First-principles data

Within PBE, γ-MoC (space group P-6m2) is found to have a DOS within ~0.2 eV of E$_{F}$ of 0.216 states/eV per atom, a ⟨v$_{F}$⟩ of 5.504 10⁵ m/s, a ħω_p (directional average) of 4.159 eV, a basal-plane Drude plasma energy ħω_p of 4.317 eV, a c-axis Drude plasma frequency of 3.824 eV and a bulk resistivity × MFP, directional mean of 16.62 10⁻¹⁶ Ω m². Within RPBE, rhombohedral tin lead silicide Sn$_{2}$PbSi (space group R3m) (on the lattice of Sn2GeSi) is found to have a DOS within ~0.2 eV of E$_{F}$ of 0.089 states/eV per atom. Within r²SCAN+D3(BJ), W2Ta3 (space group Fmmm) (-3% uniaxial strain along [100], other dimensions held) is found to have a DOS within ~0.2 eV of E$_{F}$ of 0.790 states/eV per atom. Within PBE, La2FeScO6 (space group R-3) (+1.5% uniaxial strain along [0001]) (remark: doubtful: the run may have ended in a false, metastable or unconverged electronic or spin state) is found to have a DOS within ~0.2 eV of E$_{F}$ of 0.561 states/eV per atom, a DOS spin polarization near E$_{F}$ of -100 %, a max. atomic spin moment m$_{s}$ of 0.926 μB, an E$_{strain}$ of 1.465 meV/atom and a uniaxial tensile stress (negative in compression) of 2.690 GPa. Within PBEsol, Heusler InCu$_{2}$Y is found to have a DOS within ~0.2 eV of E$_{F}$ of 0.336 states/eV per atom, a ⟨v$_{F}$⟩ of 6.844 10⁵ m/s, an arithmetic mean of the Voigt and Reuss shear moduli of 43.02 GPa, a Hill-averaged Young's modulus of 112.6 GPa, an elastic tensor component C$_{11}$ of 143.0 GPa and an elastic tensor component C$_{12}$ of 75.51 GPa. Within r2SCAN, tetragonal La-V-Zn compound LaVZn$_{2}$ (space group P4/mmm) (on the lattice of LaMnZn2) (remark: doubtful) is found to have a DOS within ~0.2 eV of E$_{F}$ of 0.823 states/eV per atom. tetragonal molybdenum vanadium nitride MoVN$_{2}$ (space group P4/mmm) (at 15 GPa) was studied in PBEsol (remark: doubtful), where its DOS within ~0.2 eV of E$_{F}$ equals 0.701 states/eV per atom and its ⟨v$_{F}$⟩ equals 4.666 10⁵ m/s. monoclinic tin antimonide Sn$_{3}$Sb (space group Pm) (on the lattice of Bi3Sb) was studied in LDA, where its DOS within ~0.2 eV of E$_{F}$ equals 0.654 states/eV per atom. Within r2SCAN, rhombohedral Zn-Al compound ZnAl (space group R$\bar{3}$m) is found to have a DOS within ~0.2 eV of E$_{F}$ of 0.290 states/eV per atom and a ⟨v$_{F}$⟩ of 14.97 10⁵ m/s. Within RPBE, hexagonal zirconium nickel telluride Zr$_{6}$NiTe$_{2}$ (space group P$\bar{6}$2m) (+3.6% biaxial strain in the (0001) plane, other dimensions held) is found to have a DOS within ~0.2 eV of E$_{F}$ of 0.739 states/eV per atom, an E$_{strain}$ of 41.31 meV/atom and an avg. in-plane stress (+ = tension) of 7.660 GPa. Within BLYP, hcp La (-0.8% biaxial strain in the (0001) plane) is found to have a DOS within ~0.2 eV of E$_{F}$ of 2.129 states/eV per atom, a ⟨v$_{F}$⟩ of 3.222 10⁵ m/s, an E$_{strain}$ of 0.685 meV/atom and an avg. in-plane stress (+ = tension) of -0.477 GPa. Within PBEsol, cubic ruthenium silicide RuSi$_{2}$ (space group Fm$\bar{3}$m) (on the lattice of CoSi2) is found to have a DOS within ~0.2 eV of E$_{F}$ of 0.588 states/eV per atom and a ⟨v$_{F}$⟩ of 6.460 10⁵ m/s. Within optB88-vdW, TiS2 (space group P63mc) is found to have a DOS within ~0.2 eV of E$_{F}$ of 0.131 states/eV per atom, an arithmetic mean of the Voigt and Reuss shear moduli of 23.26 GPa, a Hill-averaged Young's modulus of 59.25 GPa, an elastic tensor component C$_{11}$ of 142.4 GPa, an elastic tensor component C$_{12}$ of 33.51 GPa and an elastic tensor component C$_{13}$ of 13.81 GPa. Within PBEsol, orthorhombic titanium tantalum niobium carbide TiTa$_{2}$NbC$_{4}$ (space group Cmmm) (+6.75% shear strain between [100] and [001]) is found to have a DOS within ~0.2 eV of E$_{F}$ of 0.333 states/eV per atom, an E$_{strain}$ of 44.84 meV/atom and a shear stress of 20.05 GPa. Within PBE, tetragonal manganese antimonide Mn$_{2}$Sb (space group P4/nmm) (no spin) is found to have a DOS within ~0.2 eV of E$_{F}$ of 1.297 states/eV per atom. Within LDA, Fe3Co2Ni (space group P4/mmm) (remark: doubtful: the average over energy may be far from the value at the Fermi level itself, and can even change the other way) is found to have a DOS within ~0.2 eV of E$_{F}$ of 1.169 states/eV per atom and a DOS spin polarization near E$_{F}$ of -69.80 %.